First-principles data

r²SCAN+rVV10 predicts that the reaction HfCp(NMe2)3 → C11H22HfN3* + H* (by C-H scission; HfCp(NMe2)3 = (cyclopentadienyl)tris(dimethylamido)hafnium) at a full inhibitor layer of acetic acid (bound by AcOH → C2H3O2* + ½ H2; 6.7 per nm²), less one molecule per cell, on clean copper (111) surface (simulation cell cross-section 1.48 nm²) (remark: not checked against measurements; an unconfirmed saddle) has an energy of the transition state with respect to the separated reactants of 0.45 eV, an activation barrier from the adsorbed state of 1.21 eV and a transition-state energy difference between the inhibited and uninhibited surfaces (inhibited − uninhibited, each at its best site) of 1.10 eV. rev-vdW-DF2//r²SCAN+rVV10 gives the reaction Ru(tmm)(CO)3 → C7H5O3Ru* + H* (by C-H scission; Ru(tmm)(CO)3 = tricarbonyl(trimethylenemethane)ruthenium) at a full inhibitor layer of pyridine (bound by pyridine → pyridine*; 2.5 per nm²) on bare Ru(0001) (1.57 nm² cell) (remark: not checked against measurements; an unconfirmed saddle; the inhibitors move aside, over an unknown barrier) an energy of the transition state with respect to the separated reactants of 0.82 eV, an activation barrier from the adsorbed state of 1.36 eV and a transition-state energy difference between the inhibited and uninhibited surfaces (inhibited − uninhibited, each at its best site) of 3.85 eV. optB88-vdW//r²SCAN+rVV10 gives the reaction [C3H7O]* + Mo(CO)6 → [C3H7O]Mo(CO)5* + CO at a full inhibitor layer of isopropanol (bound by iPrOH → C3H7O* + ½ H2; 4.0 per nm²), less one molecule per cell, on clean tungsten (110) surface (simulation cell cross-section 1.48 nm²) (remark: not checked against measurements; the top may be a constrained point on the way into the layer) an energy of the transition state with respect to the separated reactants of 0.29 eV. r²SCAN+rVV10 predicts that the reaction O-H* + Hf(MeCp)2Me2 → O-Hf(MeCp)2Me* + CH4 (Hf(MeCp)2Me2 = dimethylbis(methylcyclopentadienyl)hafnium) at a full inhibitor layer of aniline (bound by aniline + OH* → C6H6N* + H2O; 4.2 per nm²), less one molecule per cell, on amorphous HfO2 with 6.7 OH per nm² (1.19 nm² cell) (remark: not checked against measurements; a surface atom is drawn up, over an unknown barrier; an unconfirmed saddle; one patch of a glass that a learned potential made) has an energy of the transition state with respect to the separated reactants of 1.36 eV, an activation barrier from the adsorbed state of 2.19 eV and a transition-state energy difference between the inhibited and uninhibited surfaces (inhibited − uninhibited, each at its best site) of 1.87 eV. optB88-vdW//r²SCAN+rVV10 predicts that the reaction O-H* + MoCl5 → O-MoCl4* + HCl at a full inhibitor layer of dichlorodimethylsilane (bound by SiMe2Cl2 + H* → SiC2H6Cl* + HCl; 2.8 per nm²) on a-SiO2 with a surface OH coverage of 4.1 per nm² (simulation cell cross-section 1.45 nm²) (remark: not checked against measurements; one patch of a glass that a learned potential made; the slab has a lower form) has an energy of the transition state with respect to the separated reactants of 0.61 eV, an activation barrier from the adsorbed state of 1.29 eV, a transition-state energy difference between the inhibited and uninhibited surfaces (inhibited − uninhibited, each at its best site) of 1.23 eV, an E(adsorbed products) − E(separated reactants) of 0.22 eV and a reaction energy from the separated reactants to the separated products of 0.03 eV. optB88-vdW//r²SCAN+rVV10 gives the reaction [C4H9O3P]H* + Ru(EtCp)2 → [C4H9O3P]Ru(EtCp)* + EtCpH (Ru(EtCp)2 = bis(ethylcyclopentadienyl)ruthenium) at a full inhibitor layer of butylphosphonic acid (bound by BuPO3H2 + OH* → PC4H10O3* + H2O; 5.4 per nm²) on a-Al2O3 with a surface OH coverage of 7.2 per nm² (simulation cell cross-section 1.11 nm²) (remark: not checked against measurements; an unconfirmed saddle; one patch of a glass that a learned potential made; the reference layer relaxed to a lower form; the slab has a lower form) an energy of the transition state with respect to the separated reactants of 2.37 eV and an activation barrier from the adsorbed state of 3.36 eV. r²SCAN+rVV10 gives the reaction N-H* + Hf(OiPr)4 → N-Hf(OiPr)3* + iPrOH (Hf(OiPr)4 = tetraisopropoxohafnium) at a full inhibitor layer of acetic acid (bound by AcOH + NH2* → C2H3O2* + NH3; 4.3 per nm²), less one molecule per cell, on a-Si3N4 with 4.3 NH2/nm² and 4.3 NH/nm² (simulation cell cross-section 1.16 nm²) (remark: not checked against measurements; its edge-sharing tetrahedra may be unusually reactive; one patch of a glass that a learned potential made; the slab has a lower form) an energy of the transition state with respect to the separated reactants of -0.29 eV, a transition-state energy difference between the inhibited and uninhibited surfaces (inhibited − uninhibited, each at its best site) of 0.90 eV, an E(adsorbed products) − E(separated reactants) of -0.67 eV and a reaction energy from the separated reactants to the separated products of -0.54 eV. rev-vdW-DF2 on r²SCAN+rVV10 geometries gives the reaction Si-CH3 + H2O → Si-OH + CH4 of one molecule with one Si-CH3 bond in a-SiCN:H with 39 at.% H (modeled as Si36N22C28H54) (for one representative 1.87 Å Si–C bond, attacked Si coordinated by 2 N and 2 C, leaving C by 3 H and 1 Si, at 110°, 111° and 113° to the breaking bond) (remark: barely checked against measurements; the glass is a bond-switching model; probably about 0.2 eV too low, to judge by coupled cluster on molecules) an E(TS) − E(free molecule) − E(empty glass) of 1.79 eV and a ΔE‡ relative to the molecule's lowest minimum beside the bond of 2.38 eV.